With PBEsol, we obtain for RbK4AgO2Te (P4/mmm) a C44 of 6.99 GPa, a largest normal-mode wavenumber at the simulation cell's Brillouin-zone center of 537.1 cm-1, an alloy formation enthalpy from the P4/mmm parent compounds Rb5AgO2Te and K5AgO2Te of 0.060 meV atom⁻¹, a ν (Hill average) of 0.298, a v_L (polycrystal) of 3.507 km s⁻¹ and a shear sound speed (polycrystalline) of 1.882 km s⁻¹.
Calculations on TiPt2Cu (I4/mmm) with PET-OMAD-S (machine-learned potential) yield a C44 of 110.9 GPa, a ν (Hill average) of 0.311, a v_L (polycrystal) of 4.733 km s⁻¹, a shear sound speed (polycrystalline) of 2.479 km s⁻¹ and a Debye temperature from elastic constants of 342.4 K.
Calculations on Sr2SCl2 (P-3m1) with PET-OMAD-S+D3(BJ) (machine-learned potential) yield a C44 of 32.54 GPa and a ν (Hill average) of 0.317.
Calculations on Ca3Al (P-6m2) with MACE-MPA-0 (machine-learned potential) yield a C44 of 8.51 GPa and a ν (Hill average) of 0.359.
Calculations on MgDyAlPb2 (P3m1) with PET-OMat-S (machine-learned potential) yield a C44 of 19.57 GPa, a ν (Hill average) of 0.314, a v_L (polycrystal) of 3.142 km s⁻¹, a shear sound speed (polycrystalline) of 1.637 km s⁻¹ and a Debye temperature from elastic constants of 180.2 K.
With HSE06, we obtain for ZrRuFeSi (F-43m) a C44 of 123.4 GPa, a ν (Hill average) of 0.262, a v_L (polycrystal) of 6.937 km s⁻¹, a shear sound speed (polycrystalline) of 3.942 km s⁻¹ and a Debye temperature from elastic constants of 544.5 K.
With MACE-MPA-0 (machine-learned potential), we obtain for ZnHg4Se5 (I-4) a C44 of 22.37 GPa, a ν (Hill average) of 0.349, a v_L (polycrystal) of 2.919 km s⁻¹, a shear sound speed (polycrystalline) of 1.405 km s⁻¹ and a Debye temperature from elastic constants of 152.4 K.
With MACE-MPA-0 (machine-learned potential), we obtain for ZrTiZn (P4/nmm) a C44 of 67.25 GPa, a ν (Hill average) of 0.342, a v_L (polycrystal) of 4.664 km s⁻¹, a shear sound speed (polycrystalline) of 2.284 km s⁻¹ and a Debye temperature from elastic constants of 290.1 K.